DFT results

r2SCAN run on Ru4Nd3Ge13 (Pm-3n) finished: calculated density = 7.87 g/cm^3, energy above the lowest-energy combination of other phases = 80 meV atom⁻¹, electronic DOS g(E_F) = 0.39 per eV per atom
r2SCAN+U run on TiO2 (Cmcm) finished: modulus of rigidity (G) = 32 GPa, Young's modulus = 88 GPa [observed: TiO2 (rutile, P42/mnm): shear modulus 112.4 GPa (298 K, isotropic average), Young's modulus 282 GPa (polycrystal, 298 K)]
r2SCAN run on BeRh2S4 (Fd-3m) finished: bulk modulus K = 118 GPa
r2SCAN run on Hf12BaS8 (P21/m) finished: bulk modulus K = 104 GPa
r2SCAN run on NiNb29N50 (Amm2) finished: formation energy from the elements = -1.0 eV per atom
r2SCAN+rVV10 run on HgF2 (Fm-3m) finished: formation energy from the elements = -1.7 eV per atom [observed: formation enthalpy -400 kJ/mol, or -1.38 eV/atom (298 K)]
r2SCAN+rVV10 run on CaO2 (0 0 1) (I4/mmm) finished: surface energy per unit area = 0.4 J/m2
LDA run on Sn4Ta3Hf6C6 (P-3m1) finished: calculated band gap = 0.0 eV
G0W0 from r2SCAN (with r2SCAN's spin-orbit coupling added) run on Ti12Zr4Cs8O35Te (P1) finished: calculated smallest direct gap from G0W0 with spin-orbit coupling = 4.20 eV, smallest vertical gap minus band gap by single-shot GW including spin-orbit effects = 0.02 eV
r2SCAN run on ZrSn2 (P6222), (10-11) surface finished: workfunction = 4.3 eV
r2SCAN run on AlCuSi2P4 (I-4) finished: modulus of rigidity (G) = 62 GPa, Young's modulus = 156 GPa
r2SCAN+rVV10 run on SnTe (R3m), elements: metals finished: lowest antisite pair formation energy = 1.58 eV
evGW0 run on Al2Mg2LiPTe4 (C2) finished: calculated band gap = 3.6 eV
r2SCAN run on Co3NiSi4 (Pm), dilute Sb solute finished: antimony heat of solution = 1.65 eV, Sb solution enthalpy at saturation = 1.65 eV, Sb solute misfit volume ΔV = 9.8 Å^3, excess of the dissolution enthalpy at saturation over its element-referenced value = 0.00 eV
r2SCAN+rVV10 run on AsS2 (P21) finished: calculated band gap = 1.4 eV
r2SCAN+rVV10 run on SnThAsN (0001) (P-3m1) finished: surface energy per unit area = 0.3 J/m2